Computed values

amorphous In-Ga oxide (In:Ga = 2:1), O atom (bonded to 2 In and 2 Ga; to 3 In and 1 Ga without the defect; 2.03 Å from the defect) at an O vacancy (charge +2; the missing O was bonded to 2 In and 1 Ga; nearest metals Ga at 2.0 Å, In at 2.2 Å, In at 2.6 Å, In at 3.0 Å and Ga at 3.4 Å)
functional: HSE06 on r2SCAN geometries
remark: such values missed their lab check; a learned potential made the glass
quadrupole coupling C_Q of ¹⁷O: 2.88 MHz

amorphous In-Ga oxide (In:Ga = 1:2), O atom (bonded to 3 Ga; 2.16 Å from the defect) at an O vacancy (charge +2; the missing O was bonded to 1 In and 2 Ga; nearest metals Ga at 1.7 Å, Ga at 2.0 Å, In at 2.5 Å, Ga at 3.0 Å and Ga at 3.0 Å)
functional: HSE06 on r2SCAN geometries
remark: such values missed their lab check; a learned potential made the glass
quadrupole coupling C_Q of ¹⁷O: 5.69 MHz